Task: estimate the DFT (PBE) result for the neutral point defect Cr_i in CrF3 (No. 167) (F-rich case, periodic cell with 32 atoms).
Answer: formation energy 13.0 eV

Task: estimate the DFT-LDA result for a neutral N vacancy (site 1 of 8) in Sc3In4GaBAl3N12 (P3) (24-atom cell, from the pure elements).
Answer: formation energy 4.4 eV

Q: What does DFT (PBEsol) give for the neutral point defect V_Nb in A15 Nb3Ge (No. 223) (Nb-rich case, periodic cell with 32 atoms)?
A: The formation energy is 2.0 eV.

Task: estimate the r2SCAN meta-GGA result for the neutral point defect V_Zr in ZrTa2C3 (No. 59) (24-atom supercell, referenced to the pure elements) (remark: doubtful: it includes the strain energy of another functional's geometry).
Answer: formation energy 6.2 eV

Task: estimate the PET-OMat-S (machine-learned potential) result for the neutral point defect V_Hf (14-fold site) in Hf2Mn (No. 227) (Hf-rich case, periodic cell with 24 atoms).
Answer: formation energy 3.1 eV

Q: What does r2SCAN meta-GGA give for the neutral point defect V_Al (site 1 of 4) in Au4Al5Zn3 (No. 111) (24-atom supercell, referenced to the pure elements) (remark: doubtful: it includes the strain energy of another functional's geometry)?
A: The formation energy is 1.7 eV.

Task: estimate the r2SCAN meta-GGA result for a neutral W vacancy in Ti3W3Sb2 (R32) (32-atom cell, from the pure elements) (remark: doubtful: it includes the strain energy of another functional's geometry).
Answer: formation energy 1.4 eV

Task: estimate the PW91 result for the neutral point defect V_Ir (next to 11 Ir and 1 Ru) in RuIr6 (No. 12) (Ru-rich case, periodic cell with 28 atoms) (remark: doubtful: it includes the strain energy of another functional's geometry).
Answer: formation energy 1.8 eV

Task: estimate the AM05 result for the neutral point defect P_As in CuPt-ordered Ga2PAs (28-atom supercell, referenced to the pure elements) (remark: doubtful: it includes the strain energy of another functional's geometry).
Answer: formation energy -0.1 eV

Q: What does SevenNet-l3i5 (machine-learned potential) give for a neutral W vacancy in W2MoSi6 (Fmmm) (27-atom cell, from the pure elements)?
A: The formation energy is 2.8 eV.

Task: estimate the r2SCAN+D3(BJ) result for the neutral point defect V_H in fluorite-type LaH2 (H-rich case, periodic cell with 48 atoms) (remark: doubtful: it includes the strain energy of another functional's geometry).
Answer: formation energy 1.6 eV

Q: What does DFT (PBEsol) give for the neutral point defect H_i in Se (No. 152) (27-atom supercell, referenced to the pure elements)?
A: The formation energy is 1.0 eV.